Calculated properties

formula	symmetry	system	functional	remark	result	experiment
AlSiP	No. 156	-4.5% uniaxial strain along [0001]	PBEsol on HSE06 bands+SOC	-	orientation-averaged electron mobility at room temperature 456.8 cm2/V·s; electron mobility along the stress direction at room temperature 231.3 cm2/V·s; mean electron mobility transverse to the applied stress at room temperature 569.5 cm2/V·s; 300 K mobility of holes in the loading direction 1210 cm2/V·s	-
NaAlSe2	R-3m	-	PBEsol on HSE06 bands+SOC	-	orientation-averaged electron mobility at room temperature 97.73 cm2/V·s; ab-plane electron mobility μ$_{e}$ at room temperature 115.5 cm2/V·s; electron mobility parallel to c at room temperature 62.11 cm2/V·s	-
SnGeO4	Cmmm	+3% biaxial strain in the (001) plane	PBEsol on HSE06 bands+SOC	-	orientation-averaged electron mobility at room temperature 381.9 cm2/V·s; electron mobility μ$_{n}$ (avg. in strained plane, T = 300 K) 337.6 cm2/V·s; electron drift mobility at room temperature, perpendicular to the strain plane 470.6 cm2/V·s	-
wurtzite BeS	-	at 16 GPa	PBEsol on HSE06 bands+SOC	doubtful	orientation-averaged electron mobility at room temperature 1187 cm2/V·s; ab-plane electron mobility μ$_{e}$ at room temperature 941.2 cm2/V·s; electron mobility parallel to c at room temperature 1677 cm2/V·s	-
Sc$_{2}$AlN$_{3}$	No. 164	-	PBEsol on HSE06 bands+SOC	-	orientation-averaged electron mobility at room temperature 665.3 cm2/V·s; ab-plane electron mobility μ$_{e}$ at room temperature 672.7 cm2/V·s; electron mobility parallel to c at room temperature 650.6 cm2/V·s; electron mobility μ$_{n}$ (avg. in strained plane, T = 300 K) 672.7 cm2/V·s; electron drift mobility at room temperature, perpendicular to the strain plane 650.6 cm2/V·s; μ$_{h}$ (300 K, directional average) 444.6 cm2/V·s	-
ZnHfN$_{2}$	No. 122	-	PBEsol on HSE06 bands+SOC	-	orientation-averaged electron mobility at room temperature 195.2 cm2/V·s; ab-plane electron mobility μ$_{e}$ at room temperature 196.4 cm2/V·s; electron mobility parallel to c at room temperature 192.9 cm2/V·s; μ$_{h}$ (300 K, directional average) 23.58 cm2/V·s; μ$_{h}$ in the basal plane at room temperature 22.59 cm2/V·s; hole mobility along the c axis at room temperature 25.55 cm2/V·s	-
InN	F-43m	-1.6% biaxial strain in the (001) plane	PBEsol on HSE06 bands+SOC	-	orientation-averaged electron mobility at room temperature 10890 cm2/V·s; electron mobility μ$_{n}$ (avg. in strained plane, T = 300 K) 11550 cm2/V·s; electron drift mobility at room temperature, perpendicular to the strain plane 9563 cm2/V·s	unstrained InN (zincblende, F-43m): electron mobility 220 cm²/(V s) (300 K)
CsGaPH	No. 156	-	PBEsol on HSE06 bands+SOC	-	orientation-averaged electron mobility at room temperature 344.4 cm2/V·s; ab-plane electron mobility μ$_{e}$ at room temperature 458.5 cm2/V·s; electron mobility parallel to c at room temperature 116.1 cm2/V·s; μ$_{h}$ (300 K, directional average) 41.20 cm2/V·s; μ$_{h}$ in the basal plane at room temperature 38.16 cm2/V·s; hole mobility along the c axis at room temperature 47.28 cm2/V·s	-
Li$_{2}$CN$_{2}$	No. 166	-	PBEsol on HSE06 bands+SOC	-	orientation-averaged electron mobility at room temperature 74.91 cm2/V·s; ab-plane electron mobility μ$_{e}$ at room temperature 96.42 cm2/V·s; electron mobility parallel to c at room temperature 31.89 cm2/V·s	-
LiZrIrGe	No. 216	-	PBEsol on HSE06 bands+SOC	-	orientation-averaged electron mobility at room temperature 11.06 cm2/V·s; μ$_{h}$ (300 K, directional average) 65.17 cm2/V·s	-
BeZn$_{3}$S$_{4}$	No. 215	-	PBEsol on HSE06 bands+SOC	-	orientation-averaged electron mobility at room temperature 358.3 cm2/V·s; μ$_{h}$ (300 K, directional average) 36.27 cm2/V·s	-
CsKMg2As2	P4mm	-	PBEsol on HSE06 bands+SOC	-	orientation-averaged electron mobility at room temperature 313.1 cm2/V·s; ab-plane electron mobility μ$_{e}$ at room temperature 344.2 cm2/V·s; electron mobility parallel to c at room temperature 251.1 cm2/V·s; μ$_{h}$ (300 K, directional average) 27.89 cm2/V·s; μ$_{h}$ in the basal plane at room temperature 37.90 cm2/V·s; hole mobility along the c axis at room temperature 7.872 cm2/V·s	-
MoN$_{2}$	No. 187	at 8 GPa	PBEsol on HSE06 bands+SOC	-	orientation-averaged electron mobility at room temperature 847.5 cm2/V·s; ab-plane electron mobility μ$_{e}$ at room temperature 986.0 cm2/V·s; electron mobility parallel to c at room temperature 570.5 cm2/V·s; μ$_{h}$ (300 K, directional average) 3224 cm2/V·s; μ$_{h}$ in the basal plane at room temperature 2100 cm2/V·s; hole mobility along the c axis at room temperature 5470 cm2/V·s	-
tungstenite (WS$_{2}$)	No. 194	+1.5% biaxial strain in the (0001) plane	PBEsol on HSE06 bands+SOC	-	orientation-averaged electron mobility at room temperature 394.5 cm2/V·s; electron mobility μ$_{n}$ (avg. in strained plane, T = 300 K) 591.6 cm2/V·s; electron drift mobility at room temperature, perpendicular to the strain plane 0.269 cm2/V·s; μ$_{h}$ (300 K, directional average) 1196 cm2/V·s; 300 K average hole mobility in the plane of the applied strain 1435 cm2/V·s; μ$_{h}$ (300 K, perpendicular to the strained plane) 717.5 cm2/V·s	-
ordered CdS$_{0.5}$Se$_{0.5}$	No. 160	+1.5% biaxial strain in the (0001) plane	PBEsol on HSE06 bands+SOC	-	orientation-averaged electron mobility at room temperature 525.2 cm2/V·s; electron mobility μ$_{n}$ (avg. in strained plane, T = 300 K) 535.0 cm2/V·s; electron drift mobility at room temperature, perpendicular to the strain plane 505.7 cm2/V·s; μ$_{h}$ (300 K, directional average) 40.33 cm2/V·s; 300 K average hole mobility in the plane of the applied strain 50.76 cm2/V·s; μ$_{h}$ (300 K, perpendicular to the strained plane) 19.47 cm2/V·s	-
ScAl3N4	Amm2	-	PBEsol on HSE06 bands+SOC	-	orientation-averaged electron mobility at room temperature 368.8 cm2/V·s; electron mobility along the stress direction at room temperature 451.5 cm2/V·s; mean electron mobility transverse to the applied stress at room temperature 327.4 cm2/V·s	-
2H-Si$_{0.5}$Ge$_{0.5}$	-	-	PBEsol on HSE06 bands+SOC	-	orientation-averaged electron mobility at room temperature 333.9 cm2/V·s; ab-plane electron mobility μ$_{e}$ at room temperature 421.3 cm2/V·s; electron mobility parallel to c at room temperature 159.1 cm2/V·s; electron mobility μ$_{n}$ (avg. in strained plane, T = 300 K) 421.3 cm2/V·s; electron drift mobility at room temperature, perpendicular to the strain plane 159.1 cm2/V·s; hole mobility along the c axis at room temperature 2269 cm2/V·s	-
chalcopyrite ZnSiN$_{2}$	-	at 5 GPa	PBEsol on HSE06 bands+SOC	-	orientation-averaged electron mobility at room temperature 421.7 cm2/V·s; ab-plane electron mobility μ$_{e}$ at room temperature 473.7 cm2/V·s; electron mobility parallel to c at room temperature 317.8 cm2/V·s; μ$_{h}$ (300 K, directional average) 48.56 cm2/V·s; μ$_{h}$ in the basal plane at room temperature 49.82 cm2/V·s; hole mobility along the c axis at room temperature 46.03 cm2/V·s	-
ordered In$_{0.5}$Ga$_{0.5}$P	No. 156	-1.5% uniaxial strain along [1-100]	PBEsol on HSE06 bands+SOC	-	orientation-averaged electron mobility at room temperature 2274 cm2/V·s; electron mobility along the stress direction at room temperature 2441 cm2/V·s; mean electron mobility transverse to the applied stress at room temperature 2191 cm2/V·s; μ$_{h}$ (300 K, directional average) 260.5 cm2/V·s; 300 K mobility of holes in the loading direction 522.5 cm2/V·s; average μ$_{h}$ normal to the stress axis at room temperature 129.6 cm2/V·s	In0.5Ga0.5P (alloy, F-43m): electron mobility 3000 cm²/(V s) (2e+15 carriers per cm³, 300 K, undoped, n-type), hole mobility 40 cm²/(V s) (1e+18 carriers per cm³, 300 K, p-type, Zn-doped)
GeSiC2	P-4m2	+2% biaxial strain in the (001) plane	PBEsol on HSE06 bands+SOC	-	orientation-averaged electron mobility at room temperature 945.0 cm2/V·s; electron drift mobility at room temperature, perpendicular to the strain plane 1337 cm2/V·s	-
ZnGeP2	P-4m2	+1% biaxial strain in the (001) plane	PBEsol on HSE06 bands+SOC	doubtful	orientation-averaged electron mobility at room temperature 1470 cm2/V·s; electron mobility μ$_{n}$ (avg. in strained plane, T = 300 K) 1478 cm2/V·s; electron drift mobility at room temperature, perpendicular to the strain plane 1452 cm2/V·s; μ$_{h}$ (300 K, directional average) 300.7 cm2/V·s; 300 K average hole mobility in the plane of the applied strain 295.7 cm2/V·s; μ$_{h}$ (300 K, perpendicular to the strained plane) 310.6 cm2/V·s	ZnGeP2 (I-42d): hole mobility 20 cm²/(V s) (1e+13 carriers per cm³, p-type)
ordered AlP$_{0.5}$As$_{0.25}$Sb$_{0.25}$	No. 38	-0.75% biaxial strain in the (001) plane	PBEsol on HSE06 bands+SOC	-	orientation-averaged electron mobility at room temperature 706.4 cm2/V·s; electron mobility μ$_{n}$ (avg. in strained plane, T = 300 K) 572.0 cm2/V·s; electron drift mobility at room temperature, perpendicular to the strain plane 975.1 cm2/V·s; μ$_{h}$ (300 K, directional average) 337.2 cm2/V·s; 300 K average hole mobility in the plane of the applied strain 411.2 cm2/V·s; μ$_{h}$ (300 K, perpendicular to the strained plane) 189.3 cm2/V·s	-
3C-SiC	F-43m	+1.5% shear strain between [110] and [001]	PBEsol on HSE06 bands+SOC	-	orientation-averaged electron mobility at room temperature 2132 cm2/V·s; μ$_{h}$ (300 K, directional average) 292.5 cm2/V·s	SiC (3C, F-43m): electron mobility 980 cm²/(V s) (1e+16 carriers per cm³, 300 K, Hall mobility, n-type), hole mobility 50 cm²/(V s) (300 K, undoped)
K$_{2}$PdSe$_{2}$	No. 71	-	PBEsol on HSE06 bands+SOC	-	orientation-averaged electron mobility at room temperature 23.45 cm2/V·s	-